Calculated properties

| compound | symmetry | case | method | remark | result |
|---|---|---|---|---|---|
| Y5PdTe4 | I4/m | - | HSE | doubtful: it includes the strain energy of another functional's geometry | ΔE_f -1.43 eV per atom |
| rhombohedral AcGaF₆ | R-3m | - | GGA-PBEsol | - | Hill shear modulus 41.35 GPa; polycrystalline Young's modulus (Hill) 110.1 GPa; stiffness matrix element C11 163.1 GPa; stiffness matrix element C12 83.00 GPa; stiffness matrix element C13 66.16 GPa |
| anhydrite III (calcium sulfate) | P6₄22 | yttrium on the calcium site, 1/6 substitution | r²SCAN | - | total magnetic moment per cell 1 μB; largest atomic spin magnetic moment 0.359 μB |
| orthorhombic La₂Cu₅PdNi₄ | Cmmm | - | GGA-PBEsol | - | atomic volume 14.7 A^3/atom |
| fergusonite gadolinium tantalate | C2/c | bismuth on the gadolinium site, 1/4 substitution | r²SCAN | - | theoretical maximum bandgap in the neighbourhood of the Fermi energy 3.959 eV; theoretical energy gap between occupied and unoccupied states 3.959 eV |
| tetragonal Yb₂Pd₅Pt | I4/mmm | - | DFT-LDA | - | N(E) within ~0.4 eV of E_F 0.788 states/eV per atom; ΔE_mix vs. Pm-3m YbPt₃ and Pm-3m YbPd₃ -3.409 meV/atom |
| cubic SrMoF₆ | Fm-3m | - | PBEsol+DMFT | - | largest screened d-shell local moment in the paramagnetic phase 1.850 μB; instantaneous d-shell moment (maximum over sites) 2.076 μB |
| monoclinic NiAg₂CuO₄ | P2/m | - | GGA-PBEsol | - | lattice parameter a 5.217 Å; lattice parameter b 2.883 Å; c 6.279 Å |